CdAs2O6 in No. 162 by derived from DFT (r2SCAN) => band gap of the r2SCAN run from which G0W0 starts 3.07 eV
CuCdAlS3 in C2221 by HSE06 with spin-orbit coupling => excess of the least direct gap over the band gap by HSE06 with spin-orbit coupling 0.01 eV, narrowing of HSE06's band gap by spin-orbit coupling 0.01 eV
La2Pd3P4 in No. 115 by the RPA on the bulk modulus (on r2SCAN's orbitals) => bulk modulus by the RPA 125 GPa
Ag2Ga2TeS3 in No. 5, (101) face by r2SCAN+rVV10 (remark: perhaps lowered by a distortion) => surface energy 0.55 J/m²
CaAs2O6 in No. 162 by DFT (r2SCAN) => mean linear thermal expansion at 300 K in the full quasi-harmonic approximation by r2SCAN 6.5 10⁻⁶/K, share of the positive part of the expansion at 300 K that modes with a negative Grüneisen parameter cancel, by r2SCAN 1 %, lowest thermal expansion in any direction at 300 K by r2SCAN 5.4 10⁻⁶/K, highest thermal expansion in any direction at 300 K by r2SCAN 8.1 10⁻⁶/K
marcasite FeS2 by DFT (r2SCAN) => bulk modulus 155 GPa [experiment: bulk modulus 146.5 GPa (marcasite, 298 K, DAC XRD compression)]
Pr4FeSn8 in No. 25, (100) face by DFT (r2SCAN) => surface energy 0.89 J/m²
H5As3O10 in No. 2 by r2SCAN+rVV10 => shear modulus 22 GPa, Young's modulus 53 GPa
rock-salt BaTe, (100) face by DFT (r2SCAN) => surface energy 0.29 J/m²
BaPbO2 in No. 15 by hybrid DFT (HSE06) => calculated band gap 2.65 eV
AuAl in Pnma, (101) surface by DFT (r2SCAN) => surface energy 1.16 J/m²
Sr3As4 in No. 43, (100) face by DFT (r2SCAN) (remark: perhaps lowered by a distortion) => surface energy 0.56 J/m²
SrAl2Sb2O7 in No. 155, (10-14) face by DFT (r2SCAN) => surface energy 0.94 J/m²
AgCuGa2Se4 in No. 121 by derived from DFT (r2SCAN) => band gap of the r2SCAN run from which G0W0 starts 0.16 eV
Ir3Zn2Si in No. 65 by DFT (r2SCAN) => shear modulus 106 GPa, Young's modulus 278 GPa
Mg3SbN in Pm-3m by the RPA on the bulk modulus (on r2SCAN's orbitals) => bulk modulus by the RPA 87.5 GPa